Computed values

When Sc$_{3}$Sb$_{2}$ (P4/nmm, #129) is calculated with r2SCAN meta-GGA (remark: the magnetic order is undecided), the magnetic moment per atom is 0.1 μ_B/atom.

When NbV$_{3}$O$_{10}$ (P$\bar{4}$m2, #115) is calculated with r2SCAN+rVV10, the magnetic moment per atom is 0.0 μ_B/atom.